DFT results

Compound & System & Method & Remark & Solution energy (taking up monoclinic NbON and giving off monoclinic HfO2) [eV per Nb] & Change on doping in the vacuum-level step (face near the dopants minus far face) [eV] \\
\hline
a free-standing (101) film of 6 cation layers cut from tetragonal (P42/nmc) HfO2 & indexed on a 3.6 × 3.6 × 5.2 Å cell, bare, doped with 1 Nb for Hf and 1 N for O per 45 Å² cell, dopants in the second cation layer & r2SCAN+rVV10 & not checked against measurements; the doped film is only metastable & 0.445 & 0.00 \\